Calculated properties

Compound, Space group, Theory, Result
BiTeI, R-3m, rev-vdW-DF2, volume 38.4 Å³/atom
BaHg2, Imma, "r2SCAN+rVV10, from the optical spectrum", plasma frequency of the conduction electrons 3.24 eV
orthorhombic NaPbLaSe3 (sodium lead lanthanum selenide), "Cmcm, #63", "a calculation of effective masses (r2SCAN on HSE06's structure, without spin-orbit coupling)", hole effective mass in the heaviest direction 47.69 m_0; separation ΔE between the top valence band and the next lower band at the hole band edge 0.00 eV; minimum energy separation to the next conduction band for states near the CBM 0.00 eV; smallest energy separation to the next band among states near the valence band maximum 0.00 eV; energy separation between the CBM and the opposite-spin conduction band edge 0.00 eV; energy separation between the VBM and the opposite-spin valence band edge 0.00 eV
Hf5N4Se4, P2/m, r2SCAN+rVV10, magnetic moment per atom 0.00 Bohr magnetons per atom